- intermetallic Nb₃W₂Mo₄ [P3̄m1], Ag substituting for Mo (next to 4 Nb and 4 W), 1/16 substitution: DFT-HSE06 mean density of states in a window of roughly ±0.4 eV centred on EF 0.447 states/eV per atom
- intermetallic Sc₂AgGa [Fm3̄m], neutral Sc monovacancy, 32 atoms/cell: DFT-r2SCAN mean density of states in a window of roughly ±0.4 eV centred on EF 0.675 states/eV per atom
- cobalt nickel indium antimonide CoNi₂InSb [P6̄m2], Hg substituting for In, 1/6 substitution: MS-PBEl (remark: doubtful: the cells may be in different spin or electronic states, so their differences needn't come from the stated change) mean density of states in a window of roughly ±0.4 eV centred on EF 0.806 states/eV per atom
- intermetallic MgPt₂Al [I4/mmm], neutral Al monovacancy, 32 atoms/cell: DFT-HSE06 mean density of states in a window of roughly ±0.4 eV centred on EF 0.177 states/eV per atom
- intermetallic FePd₃ [P6₃/mmc], Mo substituting for Fe, 1/6 substitution: DFT-PBEsol mean density of states in a window of roughly ±0.4 eV centred on EF 0.886 states/eV per atom, spin polarisation in the vicinity of the Fermi level -36.71 %, total spin moment per cell 20.86 μ_B, maximum atom-resolved spin moment 3.332 μ_B
- Cr3Si-type V₃Pt, Pb substituting for Pt, 1/8 substitution: DFT-r2SCAN mean density of states in a window of roughly ±0.4 eV centred on EF 1.094 states/eV per atom
- rock-salt TiN: DFT-HSE06 mean density of states in a window of roughly ±0.4 eV centred on EF 0.321 states/eV per atom
- Zr₃AlCN [P3̄m1]: DFT (LDA) mean density of states in a window of roughly ±0.4 eV centred on EF 0.381 states/eV per atom
- intermetallic Mg₂Au₃Ag₄ [C2/m]: r2SCAN-L mean density of states in a window of roughly ±0.4 eV centred on EF 0.255 states/eV per atom
- ytterbium boride YbB₂ [P6/mmm], neutral He interstitial, 54 atoms/cell: DFT-HSE06 mean density of states in a window of roughly ±0.4 eV centred on EF 0.220 states/eV per atom
- titanium selenide Ti₃Se₅ [P1̄], neutral Se monovacancy (site 4 of 5), 32 atoms/cell: r2SCAN+SOC mean density of states in a window of roughly ±0.4 eV centred on EF 0.710 states/eV per atom
- Mg5Zn [P4/mmm], neutral Mg vacancy (site 2 of 3), 54-atom cell: DFT-PBEsol mean density of states in a window of roughly ±0.4 eV centred on EF 0.417 states/eV per atom
- cesium gallium phosphide CsGaP [Immm], Si substituting for P, 1/10 substitution: DFT (LDA) mean density of states in a window of roughly ±0.4 eV centred on EF 0.260 states/eV per atom
- nickel platinum silicide Ni₇PtSi₄ [I4̄2m]: DFT-PBEsol mean density of states in a window of roughly ±0.4 eV centred on EF 0.469 states/eV per atom, arithmetic mean of the Voigt and Reuss shear moduli 51.10 GPa, polycrystalline Young's modulus (Hill) 140.8 GPa, frequency of the highest optical mode at Γ in the computed cell 440.3 1/cm, mixing enthalpy with respect to I4/mmm Pt₂Si and I4/mmm Ni₂Si -1.179 meV per atom, isotropic Poisson ratio (VRH) 0.377
- Ba2LaHfO6 [C2/m], neutral Hf interstitial, 30-atom cell: MS2 (remark: doubtful: the average over energy may be far from the value at the Fermi level itself, and can even change the other way) mean density of states in a window of roughly ±0.4 eV centred on EF 0.090 states/eV per atom
- strontium rhodium silicide SrRh₄Si₃ [P4/mmm], neutral Sr self-interstitial, 32 atoms/cell: DFT (LDA) mean density of states in a window of roughly ±0.4 eV centred on EF 0.411 states/eV per atom